{"compound": "perovskite NaMnF3", "method": "r2SCAN+U", "bulk modulus [GPa]": 67}
{"compound": "PbSn5O12", "space_group": "Cmmm", "method": "r2SCAN+rVV10", "bulk modulus [GPa]": 201}
{"compound": "WBSe3", "space_group": "#166", "method": "r2SCAN+rVV10", "bulk modulus [GPa]": 52}
{"compound": "TiO(SeO3)", "space_group": "#7", "method": "r2SCAN+rVV10", "bulk modulus [GPa]": 52}
{"compound": "Na3V5O14", "space_group": "P-1", "method": "r2SCAN+rVV10", "bulk modulus [GPa]": 38}
{"compound": "GeSiAs", "space_group": "#166", "method": "r2SCAN+D4", "bulk modulus [GPa]": 43}
{"compound": "CdP2", "space_group": "#98", "method": "r2SCAN+rVV10", "bulk modulus [GPa]": 56}
{"compound": "Cr3Al2Ge4", "space_group": "#59", "method": "DFT (r2SCAN)", "bulk modulus [GPa]": 105}
{"compound": "HgBeTe2", "space_group": "#122", "method": "DFT (r2SCAN)", "bulk modulus [GPa]": 49}
{"compound": "HgBeSe2", "space_group": "#122", "method": "DFT (r2SCAN)", "bulk modulus [GPa]": 63}
{"compound": "half-Heusler MnCoSb", "space_group": "#216", "method": "DFT (r2SCAN)", "bulk modulus [GPa]": 103}
{"compound": "Sr2Pb", "space_group": "#12", "method": "DFT (r2SCAN)", "bulk modulus [GPa]": 22}
{"compound": "MgCd4Ge2Te4Se3", "space_group": "#156", "method": "DFT (r2SCAN)", "bulk modulus [GPa]": 43}
{"compound": "Na4Pd2O", "space_group": "#15", "method": "DFT-PBEsol", "bulk modulus [GPa]": 54}
{"compound": "orthorhombic perovskite NaTaO3", "space_group": "#62", "method": "DFT (r2SCAN)", "bulk modulus [GPa]": 134}
{"compound": "SiAs", "space_group": "R3m", "method": "r2SCAN+rVV10", "bulk modulus [GPa]": 38}
{"compound": "ScRhAl2", "space_group": "Cmcm", "method": "DFT-PBEsol", "bulk modulus [GPa]": 118}
{"compound": "Sr2CuNiO4", "space_group": "Amm2", "method": "r2SCAN+U", "bulk modulus [GPa]": 98}
{"compound": "Zn9Ga4Te11", "space_group": "#6", "method": "DFT (r2SCAN)", "bulk modulus [GPa]": 48}
{"compound": "NaY2S3", "space_group": "P63/mmc", "method": "DFT (r2SCAN)", "bulk modulus [GPa]": 60}
{"compound": "La3ThSi8", "space_group": "P6/mmm", "method": "DFT (r2SCAN)", "bulk modulus [GPa]": 90}
{"compound": "Ba2RuC18H18Cl6", "space_group": "P-1", "method": "r2SCAN+rVV10", "bulk modulus [GPa]": 45}
{"compound": "Na4Al4Ge12Si7", "space_group": "#217", "method": "DFT (r2SCAN)", "bulk modulus [GPa]": 66}
{"compound": "Be5Al6O14", "space_group": "#4", "method": "DFT (r2SCAN)", "bulk modulus [GPa]": 199}
{"compound": "Rb5Ge2H4", "space_group": "#2", "method": "DFT (r2SCAN)", "bulk modulus [GPa]": 5}
{"compound": "SrMgO2", "space_group": "#62", "method": "DFT (r2SCAN)", "bulk modulus [GPa]": 66}
{"compound": "BeB4", "space_group": "Im-3m", "method": "DFT (r2SCAN)", "bulk modulus [GPa]": 201}
{"compound": "BaSrTh2V4O12", "space_group": "#6", "method": "r2SCAN+U", "bulk modulus [GPa]": 171}
{"compound": "TaWN", "space_group": "P4/nmm", "method": "DFT (r2SCAN)", "bulk modulus [GPa]": 340}
{"compound": "Pt2InSe3", "space_group": "#164", "method": "r2SCAN+rVV10", "bulk modulus [GPa]": 64}
{"compound": "NaSbTe2", "space_group": "#227", "method": "r2SCAN+rVV10", "bulk modulus [GPa]": 35}
{"compound": "CsMo2O6", "space_group": "#160", "method": "r2SCAN+rVV10", "bulk modulus [GPa]": 98}